First-principles data

SbS₂ in C2/m (started as C2/m) was studied in r2SCAN+D3(BJ), where its ΔH_f equals -0.33 eV/atom.
Within HSE06, the cesium vanadium nitride CsVN₂ in Fd3̄m (-1% uniaxial strain along [110]) is found to have a calculated min. direct gap of 1.260 eV, a strain energy per atom of 0.824 meV atom⁻¹ and a uniaxial stress σ (positive in tension) of -1.430 GPa.
SiC in P3m1 (+2% uniaxial strain along [1-100]) was studied in HSE06, where its calculated bandgap energy equals 2.53 eV. Experimentally, unstrained SiC (phase not stated) has a band gap of 2.86 eV (single crystal, 300 K, optical absorption).
Within evGW0@PBEsol, Ge₃SeTe₂ in P3̄m1 is found to have a calculated bandgap energy of 0.29 eV.
La₂AgAs₂O in C2/m (-0.8% uniaxial strain along [001]) was studied in r2SCAN, where its strain energy per atom equals 0.143 meV atom⁻¹ and its uniaxial stress σ (positive in tension) equals -0.262 GPa.
Ti3Pb in Pm-3m was studied in EAM (force field) (remark: without LO-TO splitting), where its ω_max(Γ) equals 190 1/cm.
the tungsten selenide WSe₃ in P4/mbm was studied in rev-vdW-DF2, where its cell length a equals 11.98 Å, its lattice constant c equals 3.881 Å, its crystal density equals 5.018 g/cm³, its average nearest-neighbour interatomic distance equals 2.312 Å and its minimum W–neighbor distance d_min equals 2.270 Å.
Within HSE06, MgZrAu intermetallic in P4/nmm (remark: without LO-TO splitting) is found to have an ω_max(Γ) of 257 1/cm.